## diamond cubic Si [Fd-3m], C on Si's site next to S on Si's site, charge +1, spin 1/2, about C3v symmetry, nucleus: S with 3 Si at 2.30 to 2.31 Å, part of the defect, 3.21 Å from the atom with the most spin
r²SCAN on HSE06 geometries results
remark: sensitive to the k-mesh
quadrupole coupling eQVzz/h of ³³S: 23.3 MHz
net spin on the atom (in its Voronoi cell): 0.018 electrons